Task: estimate the HSE06 result for orthorhombic CsKMgPb (Amm2) (remark: doubtful: it includes the strain energy of another functional's geometry).
Answer: formation energy -0.16 eV per atom